DFT results

GGA-PBEsol predicts that manganese substituting for cobalt in tetragonal Cr2Rh9Co (P4/mmm) (site fraction 1/4) has a D(E) averaged from about 0.4 eV below to about 0.4 eV above EF of 1.123 states/eV per atom, a spin polarization ratio near the Fermi energy of 12.59 %, a net spin magnetisation per cell of 17.19 Bohr magnetons and a largest single-site spin moment (m_max) of 3.025 Bohr magnetons.

r²SCAN predicts that tetragonal Sr8Sb5Te (I-4) has a D(E) averaged from about 0.4 eV below to about 0.4 eV above EF of 0.563 states/eV per atom.

OFR2 gives trigonal U3O8 (P-31m) (remark: doubtful) a D(E) averaged from about 0.4 eV below to about 0.4 eV above EF of 0.775 states/eV per atom and a spin polarization ratio near the Fermi energy of 68.14 %.

GGA-PBEsol gives rhombohedral Fe6Co (R-3m) a D(E) averaged from about 0.4 eV below to about 0.4 eV above EF of 0.853 states/eV per atom, a spin polarization ratio near the Fermi energy of 22.80 % and a largest single-site spin moment (m_max) of 2.492 Bohr magnetons.

GGA-PBEsol gives a neutral missing aluminum atom (next to 4 Al, 4 Ta and 4 Ti) in orthorhombic Ti2TaAl3 (Cmmm) (simulation box of 36 atoms) a D(E) averaged from about 0.4 eV below to about 0.4 eV above EF of 0.716 states/eV per atom.

LDA predicts that a neutral indium antisite on the silver site in hexagonal Zr5AgIn3 (P6_3/mcm) (simulation box of 36 atoms) has a D(E) averaged from about 0.4 eV below to about 0.4 eV above EF of 0.944 states/eV per atom.

GGA-PBEsol gives a neutral iridium antisite on the zirconium site in tetragonal ZrTaIr2 (P4/mmm) (simulation box of 32 atoms) a D(E) averaged from about 0.4 eV below to about 0.4 eV above EF of 0.736 states/eV per atom.

r²SCAN gives tantalum substituting for tellurium in orthorhombic Ag2TeSe4 (Pbam) (site fraction 1/4) a D(E) averaged from about 0.4 eV below to about 0.4 eV above EF of 0.459 states/eV per atom.

AM05 predicts that a neutral N vacancy (site 5 of 5) in Hf3Zr3CN5 (Pmm2) (24-atom cell) has a D(E) averaged from about 0.4 eV below to about 0.4 eV above EF of 0.291 states/eV per atom.

vdW-DF3-opt1 predicts that Bi substituting for Sn (site 1 of 2) in CaRu4Sn6 (I-42m) (1 in 18) has a D(E) averaged from about 0.4 eV below to about 0.4 eV above EF of 0.623 states/eV per atom.

r²SCAN+SOC predicts that zirconium substituting for strontium in cubic BaSrMgTaO6 (F-43m) (site fraction 1/4) has a D(E) averaged from about 0.4 eV below to about 0.4 eV above EF of 0.544 states/eV per atom.

r²SCAN+SOC predicts that Ge substituting for Ga (10-fold site) in BaZn2Ga6 (P4/mmm) (1 in 24) has a D(E) averaged from about 0.4 eV below to about 0.4 eV above EF of 0.320 states/eV per atom.

r²SCAN-L gives monoclinic SrCa5Pt3Li3 (Cm) a D(E) averaged from about 0.4 eV below to about 0.4 eV above EF of 0.554 states/eV per atom.

r²SCAN predicts that Cr2C (I4/mcm) has a D(E) averaged from about 0.4 eV below to about 0.4 eV above EF of 0.815 states/eV per atom.

GGA-PBEsol gives Ag substituting for Sn in MnCo2Sn (Fm-3m) (1 in 8) a D(E) averaged from about 0.4 eV below to about 0.4 eV above EF of 0.611 states/eV per atom, a spin polarization ratio near the Fermi energy of 32.40 %, a net spin magnetisation per cell of 38.15 Bohr magnetons and a largest single-site spin moment (m_max) of 3.091 Bohr magnetons.

GGA-PBEsol predicts that MgGa3 (Pm-3m) (remark: doubtful) has a D(E) averaged from about 0.4 eV below to about 0.4 eV above EF of 0.411 states/eV per atom.